Calculated properties

When pyrite-type CdSe2 in Pa-3 is calculated with HSE06, the computed band gap is 1.5 eV.
When In₃Te₄ in R3̄m is calculated with optB86b-vdW, the density is 6.56 g/cm³, the energy above competing phases is -7 meV/atom and the states at Fermi level is 0.22 per eV per atom.
We ran HSE06 on Sr2Dy2CuAuTe6 in P21/m (remark: 4f levels left out) and found that its computed least direct gap is 1.21 eV.
We ran r²SCAN on the (111) surface of Ca2HgGe in Fm-3m and found that its surface energy is 0.7 J/m².
When ZrMo₂O₈ (zirconium molybdate) in P3̄m1 is calculated with r2SCAN+rVV10, the formation energy is -2.5 eV per atom.
We ran r²SCAN on Y3S4 in I4/mmm and found that its root-mean-square Fermi velocity is 7.39 10⁵ m/s, its plasma frequency along a is 4.04 eV, its plasma frequency along b is 4.04 eV and its plasma frequency along c is 3.01 eV.
We ran r2SCAN+rVV10 on InSb3O6 in I-42m and found that its magnetic moment is 0.0 μB per atom.
When Ti3MoC3 in Cmcm is calculated with r2SCAN, for the best-conducting or the mean polarisation (remark: above a zero of ε1 at 1.56 eV that is too damped to count), the energy of the lowest plasmon for the best-conducting or the mean polarisation is 22.65 eV.
We ran r2SCAN, for the best-conducting or the mean polarisation on CaY3O2N2 in P4/mmm and found that its energy of the lowest plasmon for the best-conducting or the mean polarisation is 2.01 eV.
We ran the Wannier-Mott model (on r2SCAN's masses and permittivity) on BeAl4Te7 in P21 (remark: by the Wannier-Mott model) and found that its computed binding energy of the exciton that the optical gap counts is 0.07 eV.
We ran r²SCAN on Sc2VMoC4 in R-3m and found that its shear modulus is 161 GPa and its Young's modulus is 391 GPa.
When ordered W₀.₅Mo₀.₅O₃ in Pc is calculated with r2SCAN+U, the formation energy is -2.0 eV per atom.